First-principles data

NaPCO in R-3 | r2SCAN | lowest optical phonon frequency at Γ (imaginary shown as negative): 53.39 cm-1 | average high-frequency dielectric constant: 2.783 | direction-averaged n(0): 1.668 | birefringence Δn (ne − no): -0.004
SrCaPt2Mg in Imm2 | rev-vdW-DF2 | average DOS within approximately ±0.2 eV of the Fermi level: 0.417 states/eV per atom
Pb2 Se4 Sn1 Zn1 in Pm | optB88-vdW | volume: 31.1 A^3/atom
La4AlGa3 in Cm, +2% biaxial strain in the (001) plane | r2SCAN | lowest optical phonon frequency at Γ (imaginary shown as negative): 65.54 cm-1